Computed values

Task: estimate the hybrid DFT (HSE06) result for the (110) surface of Nb5Mo4Al [P4/mmm] (4.6 Å film).
Answer: work function Φ 4.5 eV

Task: estimate the hybrid DFT (HSE06) result for a Ca substitutional on Sc (site 1 of 2) in Sc2TiO5 [Cmc21, No. 36] (1-in-12 replacement) (remark: doubtful).
Answer: computed max. energy gap near EF 2.606 eV

Q: What does hybrid DFT (HSE06) give for Lu5Ir2 [C2/c]?
A: The DOS near EF (about ±0.4 eV) is 0.651 states/eV per atom.

Task: estimate the WC result for Ba3SrPo4 [Pm-3m] (remark: doubtful: it includes the strain energy of another functional's geometry).
Answer: mixing energy relative to BaPo and SrPo in the Fm-3m structure 12.91 meV/atom

Task: estimate the DFT-PBEsol result for a neutral Mg monovacancy in MgY2AlN [P4/mmm, No. 123] (30 atoms per supercell, pure elements as reference).
Answer: E_form 2.1 eV

Task: estimate the DFT-PBEsol result for Ba substituting for Ca (next to 4 As and 6 Pt) in CaPtAs [Pmc21] (1 in 8).
Answer: substitutional energy 0.5 eV

Q: What does TM give for LaYBi2 [R-3m]?
A: The DOS near EF (about ±0.2 eV) is 0.159 states/eV per atom and the average Fermi velocity is 5.887 10⁵ m/s.

Q: What does HSEsol give for a neutral Ag-on-In antisite in YScAgIn [F-43m] (32-atom cell)?
A: The DOS near EF (about ±0.4 eV) is 0.525 states/eV per atom.

Task: estimate the r²SCAN+rVV10 result for the (10-10) La3Pd2NiSn3 surface [P-62m, No. 189] (film thickness 13.1 Å).
Answer: work function Φ 2.8 eV

Q: What does r²SCAN+SOC give for Mg2Rh3In [P4/mmm, No. 123]?
A: The DOS near EF (about ±0.4 eV) is 0.438 states/eV per atom.

Task: estimate the DFT-PBEsol result for the (10-10) EuHgPb surface [P63mc, No. 186] (film thickness 17.2 Å).
Answer: work function Φ 4.2 eV

Task: estimate the DFT (LDA) result for Sn substituting for Al (15-fold site) in Fe3Al2Si3 [P-1] (1 in 8) (remark: doubtful: it includes the strain energy of another functional's geometry).
Answer: substitutional energy 1.8 eV